Calculated properties

Q: What does r2SCAN give for the (010) surface of CoPtGeSi (Pmc21) (6.0 Å film)?
A: The work function is 4.6 eV.

Task: estimate the PBE result for the (110) facet of RuCoSi4 (C2/m) (film thickness 7.1 Å).
Answer: work function 4.8 eV

Task: estimate the r2SCAN result for a slab model of the (010) surface of TiGeSi (≈9-Å-thick layer with the outermost Ge substituted by C, indices in the ordered crystal's lattice basis).
Answer: work function 3.5 eV

Q: What does r2SCAN give for the (001) surface of In (I4/mmm) (13.6 Å film) (remark: doubtful)?
A: The work function is 4.1 eV.
Experiment gives In (tetragonal, I4/mmm) a work function of 4.12 eV.